Task: estimate the ωB97X-D3(BJ) result for the transition state of the gas-phase abstraction Ru(EtCp)(dmpd) + H → Ru(CH3C(CH2)CHC(CH2)CH2)(EtCp) + H2 (doublet path; dmpd: 2,4-dimethylpentadienyl).
Answer: abs(ν_imag) 1490 cm-1, net Hirshfeld charge on the first reactant moiety 0.04 e and spin density summed over the first reactant's atoms 0.55

Task: estimate the ωB97X-D3(BJ) result for the MoO2Br2 + Si2H6 → MoO2(SiH3)Br + SiH3Br silylation transition state in the gas phase (on the singlet potential energy surface).
Answer: abs(ν_imag) 152 cm-1 and net Hirshfeld charge on the first reactant moiety -0.21 e

Task: estimate the ωB97X-D3(BJ) result for the transition state of the gas-phase ligand exchange Co(CH2CHCH2)(CO)3 + BH3 → CoH(CO)3 + BH2CH2CHCH2 (singlet path, step 1 of 2).
Answer: abs(ν_imag) 250 cm-1, d(Co–B) of the additional bond between the reactants 2.49 Å, Co-B Mayer bond order (extra bond between the reactants) 0.28 and net Hirshfeld charge on the first reactant moiety 0.38 e

Task: estimate the ωB97X-D3(BJ) result for the transition state of the gas-phase ligand exchange Al(CH3CH(CH3)O)(CH3)2 + Si2H6 → AlH(CH3CH(CH3)O)(CH3) + CH3SiH2SiH3 (on the singlet potential energy surface).
Answer: abs(ν_imag) 349 cm-1, d(Al–Si) of the additional bond between the reactants 2.59 Å, Al-Si Mayer bond order (extra bond between the reactants) 0.29 and net Hirshfeld charge on the first reactant moiety 0.07 e

Q: What does ωB97X-D3(BJ) give for the NbCl5 + SiH2Cl2 → NbHCl4 + SiHCl3 TS (ligand exchange, gas phase) (on the singlet potential energy surface)?
A: The abs(ν_imag) is 89 cm-1, the d(Nb–Si) of the additional bond between the reactants is 3.20 Å, the Nb-Si Mayer bond order (extra bond between the reactants) is 0.20 and the net Hirshfeld charge on the first reactant moiety is 0.10 e.

Q: What does ωB97X-D3(BJ) give for the transition-state structure for vapor-phase formation of Al(CH3)2(NH2) and Si(CH3)(NH2)3 from Al(CH3)3 and Si(NH2)4 (singlet path; second reactant: a molecular model of an amino group; surface modeled: silicon nitride)?
A: The abs(ν_imag) is 200 cm-1, the d(Al–Si) of the additional bond between the reactants is 2.83 Å, the Al-Si Mayer bond order (extra bond between the reactants) is 0.13 and the net Hirshfeld charge on the first reactant moiety is -0.10 e.

Q: What does ωB97X-D3(BJ) give for the transition state of the gas-phase silylation SiH3N(CH3)2 + SiHCl3 → CH3N(CH3)SiH2SiCl3 + H2 (singlet path)?
A: The abs(ν_imag) is 1092 cm-1, the d(Si–H) of the additional bond between the reactants is 1.77 Å, the Si-H Mayer bond order (extra bond between the reactants) is 0.18 and the net Hirshfeld charge on the first reactant moiety is 0.10 e.

Task: estimate the ωB97X-D3(BJ) result for the transition structure for MoH(BH2O)Cl4 formation by gas-phase addition of BH3 to MoOCl4 (singlet pathway, elementary step 1 of 2).
Answer: abs(ν_imag) 138 cm-1 and net Hirshfeld charge on the first reactant moiety 0.19 e